Simulation summary

Calculations on Mg$_2$ZrTi$_3$O$_{10}$ (Cm, No. 8) with DFT-HSE06 yield a highest zone-centre vibration of the computed cell of 790.4 cm⁻¹ and an energy of mixing from MgTi2O5 and MgZr2O5 in the Cmcm structure of 16.67 meV/atom. With DFT-PBEsol, we obtain for ordered AlAs$_{0.8}$Sb$_{0.2}$ (I$\bar{4}$m2, No. 119) an electron effective mass of 0.34 electron masses. With DFT-r2SCAN, we obtain for Ba$_2$In (I4/mcm, No. 140) a volume of 48.9 Å³ per atom. With DFT-PBEsol, we obtain for Sc$_2$SiGeO$_7$ (Cm, No. 8) ((001) biaxial strain, ε = -1.5%) a static dielectric constant of 11.5. Calculations on MgPb$_3$SeTe$_3$ (R3m, No. 160) with PET-MAD-S 1.6 (machine-learned potential) yield a volume of 40.6 Å³ per atom. Calculations on In$_3$Ga$_2$Tl$_2$P$_7$ (R3m, No. 160) with HSE03 yield a calculated smallest direct gap of 0.553 eV and a hole mass (harmonic mean over directions) of 0.132 m_e. Calculations on SrCaMgAsBi (Cmc21) with DFT (LDA) yield a calculated band gap of 0.74 eV. Calculations on RbNaNb2O6 (Pm) with MACE-MPA-0 (machine-learned potential) yield a shear modulus (Hill average) of 49.81 GPa, a Young's modulus (Hill average) of 123.4 GPa, a Poisson's ratio (Hill average) of 0.239, a longitudinal speed of sound in a polycrystal of 5.602 km/s, a transverse speed of sound in a polycrystal of 3.282 km/s and an elastic Debye temperature of 449.4 K.